Within PET-OMAD-S (machine-learned potential), PbCd5Se6 [P3m1] (+2.4% biaxial strain in the (0001) plane) is found to have a V/N of 30.4 Å3/atom.
Ru2GeSi [P4/mmm, #123] was studied in SevenNet-l3i5 (machine-learned potential), where its V/N equals 13.3 Å3/atom.
TiCuBaO4 [I4mm, #107] (at a pressure of 2 GPa) was studied in PBEsol, where its V/N equals 12.3 Å3/atom.
Within PBEsol, Cd2Au [Fm-3m, #225] is found to have a V/N of 22.3 Å3/atom.
Within rev-vdW-DF2, Nb2TaZrN4 [P-6m2, #187] (-1.5% uniaxial deformation along [0001]) is found to have a V/N of 10.9 Å3/atom.
Ni4YYb3Sb4 [P-43m, #215] (at a pressure of 12 GPa) was studied in MACE-MPA-0 (machine-learned potential), where its V/N equals 18.8 Å3/atom.
FePd [Pm-3m, #221] was studied in PBEsol (remark: not the ground state), where its V/N equals 13.6 Å3/atom.
Au5Cl4Br [I4/mmm, #139] was studied in r²SCAN (remark: doubtful: it relaxed to a cell whose proportions differ from the given one's by over 8%), where its V/N equals 25.7 Å3/atom.